- the gas-phase dissociative ionization e⁻ + C(OH)2 → C(OH) + OH⁺ + 2 e⁻: ωB97M-V//ωB97X-D3(BJ) (remark: not checked against measurements) 0 K thermochemical limit for the reaction 17.68 eV
- Cu (copper) (Fm3̄m), Y on Cu's site at the intrinsic stacking fault on (111): r2SCAN (remark: not checked against measurements) E_seg at the site nearest the fault plane, negative for binding -0.084 eV
- indium zinc oxide (amorphous, 2 In per 1 Zn), In atom (bonded to 6 O; 3.19 Å from the defect) at interstitial H (charge +1; as a hydroxyl; nearest metals Zn at 2.7 Å, In at 2.7 Å, In at 2.9 Å, Zn at 3.0 Å and In at 3.2 Å): r2SCAN (remark: such values missed their lab check, which had only other elements; a learned potential made the glass) QCC C_Q for In-115 -163 MHz, quadrupole asymmetry parameter η 0.77
- the reaction C2H4* → 2 CH2* on Al-terminated γ-TiAl(110): harmonic transition-state theory on r2SCAN+rVV10//rev-vdW-DF2 (remark: the same calculation in rev-vdW-DF2 missed its lab check on barriers; the slab's lower magnetic state isn't used) log10(kf/s⁻¹) at 200 °C 3.1, log10(kf/s⁻¹) at 300 °C 4.9, log10(kf/s⁻¹) at 400 °C 6.1, log₁₀(k_−1/s⁻¹), reverse step, per site with θ = 1 for each reacting adsorbate, T = 300 °C -6.3, log10 of the reaction probability per incident gas molecule at 300 °C -8.6
- (NH₂ + H)/AlN(101̄0) at full coverage (one NH₂ atop each surface Al, one H atop each surface N), band of the antisymmetric Al-N stretch of NH bonded to three Al (mixed with the skeletal bend at NH bonded to three Al; skeletal bend at Al bonded to four N; 9 modes per cell), cell area 0.9 nm²: PBEsol (remark: not checked against measurements) infrared intensity per cell for polarization perpendicular to the surface 5.2 km/mol
- Cu2O(100) with 5.6 bridging OH per nm² (a model of copper's native oxide), carrying the product of Ru(EtCp)2 → C14H17Ru* + H* (by C-H scission, and then H2O leaves to the gas, taking the surface's OH with it), H2 adsorbed, surface cell area 1.43 nm², p = 10 Pa: transition-state theory on rev-vdW-DF2//r2SCAN+rVV10 (remark: not checked against measurements; the precursor's own reaction is doubtful; the reference surface relaxed to a lower form) log10 of the equilibrium fractional coverage by the intact molecule at 250 °C, ignoring reactions -7.8
- bare Ir(111) surface, surface Ir atom (bonded to 9 Ir, and to Cl of the adsorbate; 0.1 Å above the adsorbate-free surface's top heavy atom; one of 2 alike) beside intact adsorbed AlCl3, adsorption density 0.98 nm⁻²: r2SCAN+rVV10 minimum bond distance r_min(Ir–Ir) 2.70 Å, length of the longest iridium–iridium bond 2.79 Å, r(Ir_surf–Cl_ads) 2.46 Å
- substitutional W at the Si site 0.4 Å below the Sc-terminated ScSi(010) surface, axes c < a < b: rev-vdW-DF2 (remark: this method missed its lab check on pure metals; reference state: run without spin, though it may be magnetic) segregation energy relative to the equivalent site 5.4 Å below the surface (negative if this site is favored) -0.15 eV
- gas-phase dissociative electron attachment e⁻ + Te(OH)(OMe) → Te(OH)⁻ + OCH3: PBE0-D3(BJ)//ωB97X-D3(BJ) (remark: not checked against measurements) 0 K thermochemical limit for the reaction 0.45 eV
- first transition state in the aqueous oxidation of the Si-Si bond of Si(SiH3)(OH)2-SiH3 (a cluster model of silicon) by peracetic acid with HF, 3 further explicit waters, etchant at 1 mol/L, its parts already together, multistep oxidation; at this point: Si-O forms and H transfer: B3LYP-D4/C-PCM silicon–silicon separation along the bond to the leaving group 2.357 Å, magnitude of the imaginary wavenumber 124 1/cm, interatomic distance r(Si-O) for the developing bond 2.234 Å, attack angle relative to the bond to the leaving group 78 deg
- amorphous Al₂O₃ sandwiched between two Ru(0001) electrodes, O atom (bonded to 1 Al at 1.75 Å and 3 Ru at 2.07 to 2.23 Å; 1.5 Å outside the electrode's outer plane) in a stack: PBEsol ΔSCF on r2SCAN geometries (remark: atoms' shifts narrowly missed their lab check; one small model of the interface; the stack has a lower, rebuilt form; the oxide's binding energies are probably too high) O 1s BE (vs. EF, calibrated to one measured line) 530.76 eV
- tetragonal (P42/nmc) ZrO2 with La on 6.25% of the cation sites and Nb on 6.25% of the cation sites, clamped to the polar phase's (001) plane at -2% biaxial strain, in its own lowest orientation, one quasi-random Zr28La2Nb2O64 cell: PBEsol (remark: not checked against measurements) theoretical band gap (counting any defect levels) 3.27 eV
- the gas-phase dissociation InMe2(NEtMe) → InMe(NEtMe) + CH3: ωB97M-V//ωB97X-D3(BJ) (remark: not checked against measurements) BDE(0 K) 2.75 eV
- CaGe (Cmcm), lattice parameters ordered b > a > c: PBEsol + Boltzmann transport with electron-phonon scattering (remark: the same calculation in r2SCAN missed its lab check) phonon-limited electrical resistivity along a at 295 K 32.6 uOhm cm, electron-phonon resistivity at 295 K along [010] 59.8 uOhm cm, ρph along the c axis at 295 K 21.7 uOhm cm, electron-phonon resistivity ρe-ph at 295 K (inverse of the orientationally averaged conductivity) 32.1 uOhm cm, λ_mfp at 295 K, from ρλ/ρe-ph 7.47 nm
- gaseous [LaI3]2: PBE0-D3(BJ) dipole moment 3.72 D, highest occupied molecular orbital eigenvalue, ε_HOMO -7.33 eV, theoretical HOMO-LUMO separation 4.23 eV, E_ZPE 9.1 kJ/mol, standard-state entropy at 298 K 617 J/(mol K), harmonic vibrational frequency of the most intense IR band 173 1/cm
- aqueous SiH(NH₂)₂-NHSiH₃ + H2O reaction assisted by H₃PO₄ (Si–N cleavage, cluster model of hydrogen-rich nitride or polysilazane), explicit solvation by 3 further H2O, 1 mol dm⁻³ etchant, by an associative mechanism: PBE0-D3(BJ)/SMD//B3LYP-D4 (remark: this method missed its lab check; probably overstates the barrier, as another protonated group would leave first; ωB97M-V's Si-N barriers are far below those from measured etch rates) largest free energy barrier at 25 °C measured from the reactants or any preceding on- or off-pathway minimum 62.1 kJ/mol, lg(k/s⁻¹) per bond from Eyring theory at 25 °C and c(etchant) = 1 mol/L 1.9